Calculations on a Cl atom (in CCl2; bonded to C, and to Cu of the surface; one of 2 alike) of reacted CCl4 (split into CCl2 (on Cu) and 2 × Cl (on Cu)) on clean Cu(111) surface (adsorbate coverage of 1.14 per nm²) with r2SCAN+rVV10 (remark: other products may be lower) yield a bonded Cl–C distance of 1.74 angstrom, a distance from adsorbate Cl to the bonded surface Cu atom of 2.47 angstrom and a vertical distance above the highest heavy atom of the adsorbate-free surface of 2.5 angstrom.

With r2SCAN+rVV10, we obtain for a Cl atom (bonded to C of the surface; accepting an H bond from O) of reacted Cl2 (split into CH3Cl (with CH3 from the slab, with no bond to the surface) and Cl (on Si)) on α-cristobalite SiO2(101) with OSiMe3 and OH coverages of 2.4 and 2.4 nm⁻² (adsorbate coverage of 0.61 per nm²) (remark: one of several forms of this termination; other products may be lower) a distance from adsorbate Cl to the bonded surface C atom of 1.79 angstrom, a H···acceptor distance of the hydrogen bond accepted from O of 2.27 angstrom and a vertical distance above the highest heavy atom of the adsorbate-free surface of -1.0 angstrom.